Calculated properties

r2SCAN+rVV10 run on (11-20)-oriented α-AlF3, reaction Al(NMe2)* + F* + Ga(NMe2)3(g) → Al(NMe2)2* + GaF(NMe2)2(g) at a top Al atom (originally bonded to 5 F), cell area 1.39 nm² (remark: not checked against measurements; a state may be metastable) finished: reaction energy of the ligand uptake step = 0.26 eV
harmonic transition-state theory on rev-vdW-DF2 run on dissociation of adsorbed SiH3Cl into SiH2Cl* and H* on Si-terminated NbSi2(10-12) bearing 7.8 CH3O per nm², A = 1.53 nm² (remark: this method missed its lab check on clean surfaces' barriers; the surface itself rearranges; an adsorbed state may be short-lived; it may split as it lands; the layer rearranges into a higher form than its reference, and a lower one may exist; the barrier may be far too high, as the top wasn't joined to the reactant; no saddle, as the path falls straight to the products) finished: log10 of the rate constant of the forward reaction in s⁻¹ at 200 °C = 2.2, log10 of the rate constant of the forward reaction in s⁻¹ at 300 °C = 3.6, log10 of the rate constant of the forward reaction in s⁻¹ at 400 °C = 4.5
r2SCAN+rVV10 run on CO2 adsorbed on hydroxylated monoclinic HfO2(001) with 7.6 × 10¹⁴ bridging OH per cm², intact molecule, surface coverage 0.95 nm^-2 (remark: a bond of the surface opens) finished: Bader net charge on the adsorbed molecule or its fragments = -0.22 e, vacuum level shift upon adsorption = 0.64 eV
harmonic transition-state theory on r2SCAN+rVV10//rev-vdW-DF2 run on reaction SiCH3* → CH3* + Si* on Co/Si-terminated CoSi(100) precovered with 6.8 N per nm², A = 1.17 nm² (remark: the same calculation in rev-vdW-DF2 missed its lab check on clean surfaces' barriers; the surface itself rearranges; the layer rearranges into a lower form than its reference; the layer has a lower arrangement that the search missed; counts from the reactant's rearranged layer; may include a further rebuilding of the surface; the slab's lower magnetic state isn't used) finished: log10 of the rate constant of the forward reaction in s⁻¹ at 200 °C = -0.4, log10 of the rate constant of the forward reaction in s⁻¹ at 300 °C = 1.9, log10 of the rate constant of the forward reaction in s⁻¹ at 400 °C = 3.5
r2SCAN+rVV10 run on wurtzite ZnO(0001) capacitor with short-circuited Cu(111) electrodes, 8 cation layers thick, fcc Cu strained to match the film, abrupt interfaces, single domain (remark: not checked against measurements; sensitive to the k-mesh; a band edge is near the Fermi level in r2SCAN+rVV10, so carriers may spill into the film) finished: Ez in the film (+z along the out-of-plane polarization) = 3.0 MV/cm
PBEsol on r2SCAN geometries run on V atom occupying an Mo site in amorphous Mo2C, site-averaged (remark: not checked against measurements; a learned potential made the glass; sites were chosen for an easy hop of the host's atom) finished: binding energy to a neighboring Mo vacancy (positive = attractive) = -0.13 eV, migration energy for exchange with a neighbouring Mo vacancy = 0.69 eV, vacancy-mechanism activation energy referenced to Mo self-diffusion, ΔEm − Eb with Eb positive for attraction = 0.02 eV
DD-PBE0 on HSE06 geometries run on HfZrO4 (Pc), W on Hf's site next to a vacancy of O, polar orthorhombic phase, Hf and Zr in alternate (001) planes, charge 0, spin 1, on the O site with 2 Hf and 2 Zr at a mean 2.19 Å, about C1 symmetry, nucleus: Zr with 6 O at 2.04 to 2.36 Å, 3.3 Å from the atom with the most spin (remark: hardly checked against measurements for such a metal; the isotropic part lacks core polarization) finished: anisotropic component (A∥ − A_iso)/2 of the ⁹¹Zr hyperfine tensor = 0.80 MHz
GGA-PBEsol run on Ga/Lu co-doped zinc-blende AlN (12.5% Ga and 12.5% Lu, as fractions of cation sites), cell and ions relaxed to zero stress, single Al36Ga6Lu6N48 SQS cell (remark: not checked against measurements) finished: energy relative to the wurtzite phase = 45.2 meV per formula unit